Simulation summary

DFT (r2SCAN) run on amorphous In-Zn oxide (In:Zn = 2:1), O atom (bonded to 3 In and 1 Zn; 3.05 Å from the defect) at interstitial H (charge -1; as a hydroxyl; nearest metals In at 2.4 Å, In at 2.5 Å, In at 2.6 Å, Zn at 2.6 Å and In at 2.9 Å) (remark: such values missed their lab check; a learned potential made the glass; the structure isn't a minimum in HSE06; it may ionize in a larger cell; metals trap two of the electrons, and in HSE06 such forms are almost never as stable as charge +1; includes a lasting rearrangement of the glass) finished: quadrupole coupling C_Q of ¹⁷O = 2.64 MHz, field-gradient asymmetry η = 0.34